First-principles data

compound & symmetry & case & theory & remark & result \\
\hline
fergusonite lanthanum orthoniobate & C2/c, monoclinic & substitutional Hf impurity at the Nb site (HfNb), 1 in every 4 substituted & r²SCAN & - & cell length a 7.322 angstrom; b 11.50 angstrom; lattice parameter c 5.208 angstrom; average distance from the impurity site to the 4 nearest atoms 2.012 angstrom; atomic volume change ΔΩ/Ω0 -0.129 % \\
hcp Ru & P63/mmc & Mg substituting for Ru, 1 in 36 & r²SCAN & - & cell length a 2.709 angstrom; lattice parameter c 4.286 angstrom; average distance from the impurity site to the 12 nearest atoms 2.725 angstrom; atomic volume change ΔΩ/Ω0 0.520 % \\
Fe3Ni & I4/mmm, tetragonal & substitutional Co impurity at the Ni site (CoNi), 1 in every 9 substituted & r²SCAN & - & cell length a 3.455 angstrom; lattice parameter c 7.827 angstrom; average distance from the impurity site to the 12 nearest atoms 2.550 angstrom; atomic volume change ΔΩ/Ω0 0.043 % \\
Au6Cu5 & Immm, orthorhombic & substitutional Ag impurity at the Au site (AgAu) (next to 5 Au and 6 Cu), 1 in every 18 substituted & r²SCAN & doubtful: the cells may differ in a second way, such as a distortion that only some of them made, so their differences needn't come from the stated change & cell length a 4.113 angstrom; b 6.674 angstrom; lattice parameter c 12.26 angstrom \\